Computed values

r2SCAN predicts that Pd₁₂Sn₃As [P4/mmm, No. 123] has a mean interband ε2 from 800 to 2500 nm of 47.
r2SCAN gives Na3IO4 [Pmn21] an energy above hull of 54 meV/atom, a cohesive energy of 3.28 eV/atom, a density of 3.99 g/cm³ and a formation energy with spin-orbit coupling of -1.295 eV/atom.